Calculated properties

| crystal | system | method | remark | result |
|---|---|---|---|---|
| beta-silicon nitride | complex formed by silicon-site germanium and nitrogen-site carbon (Ge_Si–C_N), charge +1, on the N site with 3 Si at 1.73 Å, atom: N with 2 Si at 1.72 to 1.73 Å and 1 Ge at 1.82 Å, 1.8 Å from the defect | PBEsol ΔSCF on r2SCAN geometries | such values missed their lab check | N 1s core-level shift relative to the same site in the perfect crystal 0.49 eV; N 1s binding energy minus its site-averaged value in the defect-free lattice 0.59 eV |
| (101) surface of α-cristobalite SiO2 with a single-silanol density of 4.9 nm⁻² | N atom (in C7H19HfN2O; bonded to 2 C and Hf; one of 2 alike) of the adsorbed product of the step O-Hf(NEtMe)3* + MeOH → O-Hf(NEtMe)2(OMe)* + HNEtMe (earlier: Hf(NEtMe)4 binds at O-H and loses NEtMe as HNEtMe), θ = 0.61 nm⁻² | HSE06 ΔSCF on r2SCAN+rVV10 geometries | not checked against measurements; the product may have lower forms | N 1s core-level shift relative to N bonded to 2 C and one Hf in gas-phase Hf(NEtMe)4 -0.15 eV |